DFT results

| Compound | Space group | experiment | Theory | G [GPa] | Young modulus [GPa] | Poisson coefficient | Density [g/cm3] | Hydrostatic bulk modulus [GPa] | Ranganathan–Ostoja-Starzewski anisotropy index |
|---|---|---|---|---|---|---|---|---|---|
| Ga5Sr2Zn3 | Ibam, no. 72 | - | r2SCAN | 38.4 | 94.9 | 0.23 | 5.91 | 59.1 | 0.26 |
| La3Pt4Zn7 | C2/m, no. 12 | - | r2SCAN | 24.1 | 66.9 | 0.39 | 10.2 | 97.1 | 0.66 |
| fenaksite (FeKNaO10Si4) | - | density 2.74 g/cm³ (phenaxite, single crystal) | r2SCAN+U | 31.8 | 79.6 | 0.25 | 2.77 | 42.9 | 2.1 |
| CoFeIrNi | Pmmm, no. 47 | - | r2SCAN | 91.9 | 242 | 0.32 | 12.6 | 218 | 2.0 |
| O6SnTeZn | P321, no. 150 | - | r2SCAN | 65.3 | 172 | 0.32 | 6.51 | 157 | 0.36 |
| Rh6PtSn | C2/m | - | r2SCAN | 104 | 273 | 0.31 | 13.2 | 240 | 0.25 |
| MnTa3 | P4/mmm, no. 123 | - | r2SCAN | 84.1 | 224 | 0.33 | 15.4 | 220 | 0.09 |
| Ba2GaO6Ru | Fm-3m, no. 225 | - | r2SCAN | 91.8 | 233 | 0.27 | 7.07 | 168 | 0.41 |
| K7BaLu2B15O30 | R32 | - | r2SCAN | 15.6 | 43.1 | 0.38 | 3.07 | 58.5 | 13 |
| Rb3Au3Cl8 | C2/c | - | r2SCAN+rVV10 | 6.7 | 18.1 | 0.35 | 4.88 | 19.9 | 1.3 |
| Al2FeMn | I4/mmm, no. 139 | - | r2SCAN | 70.6 | 177 | 0.25 | 5.11 | 119 | 2.9 |
| Fe4GaTa | F-43m, no. 216 | - | r2SCAN | 92.6 | 233 | 0.26 | 10.2 | 159 | 0.17 |
| Ba6UO8 | Fm-3m | - | r2SCAN+U | 34.9 | 89.8 | 0.29 | 6.02 | 69.7 | 0.01 |
| LaMoO4 | Cmcm, no. 63 | - | r2SCAN+U | 40.5 | 105 | 0.29 | 5.42 | 82.7 | 2.3 |
| MgO8Ti3Zn2 | C2/m, no. 12 | - | r2SCAN+U | 73.2 | 192 | 0.31 | 4.66 | 172 | 0.31 |
| S7Sc2Y3 | C2/m, no. 12 | - | r2SCAN | 45.6 | 116 | 0.28 | 3.78 | 86.0 | 0.27 |